{"compound": "bare copper(111)", "system": "reaction MoCl5 → MoCl4* + Cl* at a full inhibitor layer of acetic acid (bound by AcOH → C2H3O2* + ½ H2; 6.7 per nm²), less one molecule per cell,, A = 1.48 nm², P = 10 Pa", "method": "transition-state theory on rev-vdW-DF2//r2SCAN+rVV10", "remark": "not checked against measurements; from a constrained structure, not a true saddle; the inhibitors move aside, over an unknown barrier; the top may be a constrained point on the way into the layer; with estimated vibrations", "log10(k_rev/s⁻¹) at 400 °C": 6.8}
{"compound": "fcc Ir(100) with one adsorbed Ir atom per cell", "system": "cell cross-section parallel to the surface: 118 Å²", "method": "r²SCAN", "mean adsorbate–surface bond length d(Ir–Ir) [Å]": 2.53}
{"compound": "0.5 ML O(3-fold hollow)/Mo(110)-(2×1)", "system": "C atom (bonded to 2 H, C and S) of intact adsorbed HexSH, surface coverage 0.89 nm⁻²", "method": "r2SCAN on r2SCAN+rVV10 geometries", "remark": "at best metastable, as a reacted form is lower", "ground-state q_Bader(C) [e]": -0.11, "q_Bader(C) with the core hole (hole charge included) [e]": -1.09, "Bader electrons gained by the adsorbate upon core-hole creation (overestimates the charge transfer)": 0.68}
{"compound": "InAs (F-43m) with Si on 3.12% of the As sites (5.6×10²⁰ cm⁻³)", "system": "periodic array of neutral dopants, at the undoped r2SCAN+rVV10 lattice, no spin-orbit coupling", "method": "r²SCAN", "remark": "the same calculation in HSE06 missed its lab check", "Burstein–Moss shift of the undoped host at the same hole concentration in the rigid-band approximation [eV]": 0.396, "rigid-band m*_opt of the dopant-free host at matched hole concentration [m_e]": 0.473, "bare plasma energy for the same number of holes in the rigid bands of the undoped host [eV]": 1.27}
{"compound": "gas-phase conversion of AlH(CH₃)₂ to Al(CH₃)₂Cl via protonolysis by HCl with release of H₂", "method": "ωB97M-V//ωB97X-D3(BJ)", "enthalpy of reaction at 298 K [kJ mol⁻¹]": -160.2, "free enthalpy of reaction ΔrG at 100 °C and 1 bar [kJ mol⁻¹]": -151.2, "free enthalpy of reaction ΔrG at 200 °C and 1 bar [kJ mol⁻¹]": -149.0, "free enthalpy of reaction ΔrG at 300 °C and 1 bar [kJ mol⁻¹]": -146.9, "free enthalpy of reaction ΔrG at 400 °C and 1 bar [kJ mol⁻¹]": -145.0}
{"compound": "Mg-doped polar orthorhombic ZrO₂ (Pca2₁) with Mg on 3.12% of cation sites and charge-compensating vacancies on 1.56% of O sites", "system": "lattice-matched to the polar phase's (001) plane under +1% biaxial strain, own minimum-energy orientation, cation disorder from a single Zr₃₁MgO₆₃ SQS", "method": "r²SCAN", "remark": "not checked against measurements", "energy above the polar Pca2_1 film [meV per formula unit]": -5.2}
{"compound": "hydroxylated monoclinic ZrO2(-111), with 4.5 bridging OH per nm²", "system": "reaction Ru(tmm)(CO)3 → RuC7H6O3* (in which its C bonds to the surface's O; Ru(tmm)(CO)3 = tricarbonyl(trimethylenemethane)ruthenium), 1.33 nm² cell, gas at 10 Pa", "method": "transition-state theory on HSE06-D3(BJ)//r2SCAN+rVV10", "remark": "r2SCAN+rVV10 missed its lab check on sticking probabilities; with estimated vibrations", "lg(k/s⁻¹) for the reaction starting from the adsorbed state, 250 °C": 4.8}
{"compound": "Si(111) with every top Si atom bearing a single H", "system": "etch step (*Si)GeCl3 + H(g) → *Si• + GeHCl3(g) (H• breaking the last Ge-Si back bond, from the Ge side), simulation cell with a 1.15 nm² cross-section parallel to the surface", "method": "HSE06-D3(BJ)//r2SCAN+rVV10 with a ωB97M-V cluster correction", "remark": "r2SCAN+rVV10 missed its lab check on barriers; semilocal DFT tends to lower or remove radicals' barriers; the saddle covers only a later part of the step", "TS energy relative to separated reactants [eV]": 0.08}
{"compound": "the gas-phase reaction HfCp2Cl2 + SiH3OSiOSiH3 → Hf(SiCl(OSiH3)2)Cp2Cl", "system": "second reactant: a molecular model of a twofold Si, which is a silylene; surface modeled: silica", "method": "ωB97M-V//ωB97X-D3(BJ)", "remark": "not checked against measurements", "ΔH‡(298 K) relative to separated reactants on the singlet surface [kJ mol⁻¹]": -19.6}
{"compound": "gaseous SiFClBr⁻", "system": "singlet, anion of: bromochlorofluorosilyl radical", "method": "ωB97X-D3(BJ)", "d(Si–F) [Å]": 1.653, "d(Si–Cl) [Å]": 2.201, "d(Si–Br) [Å]": 2.406, "angle Br-Si-Cl [°]": 97, "angle Br-Si-F [°]": 96, "angle Cl-Si-F [°]": 97}
{"compound": "SiO₂", "space_group": "P3₁21, trigonal", "system": "alpha-quartz lattice, isotropic in-plane tensile strain on (101̄0), stress-free in the perpendicular direction", "method": "r²SCAN", "minimum acoustic tensor eigenvalue ρv² under 22% biaxial strain [GPa]": 32.0}
{"compound": "bare ruthenium(0001)", "system": "reaction Hf(NMe2)4 → C8H23HfN4* + H* (by C-H scission; Hf(NMe2)4 = tetrakis(dimethylamido)hafnium) at a full inhibitor layer of bis(dimethylamino)dimethylsilane (bound by SiMe2(NMe2)2 → SiC6H17N2* + ½ H2; 1.9 per nm²), less one molecule per cell,, A = 1.57 nm², P = 10 Pa", "method": "transition-state theory on r2SCAN+rVV10", "remark": "not checked against measurements; an unconfirmed saddle; assumes that the H is carried off; with estimated vibrations", "common logarithm of the net per-site reaction rate in s⁻¹ at 150 °C, competition from other reactions ignored": 3.5, "common logarithm of the net per-site reaction rate in s⁻¹ at 250 °C, competition from other reactions ignored": 1.6, "common logarithm of the net per-site reaction rate in s⁻¹ at 350 °C, competition from other reactions ignored": 0.3}
{"compound": "a free-standing (011) film of 8 cation layers cut from polar orthorhombic (Pca21) HfO2", "system": "polar axis c, at +3% biaxial strain, bare, faces named by its polarization as cut", "method": "r2SCAN+rVV10", "remark": "not checked against measurements; the film left that phase as it relaxed, and what it became depends on the search", "ECN of cation layer 1 from the P+ surface": 5.4, "ECN of cation layer 2 from the P+ surface": 6.2, "ECN of cation layer 3 from the P+ surface": 5.9, "ECN of cation layer 4 from the P+ surface": 6.0, "ECN of cation layer 5 from the P+ surface": 6.0, "ECN of cation layer 6 from the P+ surface": 5.9}
{"compound": "Zr₅Pb₃Si", "space_group": "P6₃/mcm, hexagonal", "system": "r2SCAN-relaxed structure", "method": "r²SCAN", "ρ₀λ product along a (constant mean free path approximation) [×10⁻¹⁶ Ω m²]": 30.7, "ρλ along the c axis at constant λ [×10⁻¹⁶ Ω m²]": 15.5, "ρ0λ from the directionally averaged conductivity in the constant-mean-free-path approximation [×10⁻¹⁶ Ω m²]": 23.1}
{"compound": "AlN(0001) covered by 3/4 ML NH₂ + 1/4 ML NH₃ at Al atop sites", "system": "band of the N-H stretch of hydrogen-bonded NH2 bonded to Al (3 modes per cell), cell covering 1.0 square nanometres", "method": "rev-vdW-DF2", "remark": "the slab has an unscreened polarization field", "intensity-weighted mean harmonic frequency [cm⁻¹]": 3277}
{"compound": "amorphous InGaZnO4 (cooled at 3 K/ps)", "system": "O atom (bonded to 2 In and 1 Ga; 3.90 Å from the defect) at an O vacancy (charge 0; the missing O was bonded to 2 Ga and 1 Zn; nearest metals Zn at 1.4 Å, Ga at 1.6 Å, Ga at 2.6 Å, Ga at 3.2 Å and Zn at 3.5 Å)", "method": "HSE06 on r2SCAN geometries", "remark": "such values missed their lab check; a learned potential made the glass", "¹⁷O quadrupolar coupling constant C_Q [MHz]": 6.01}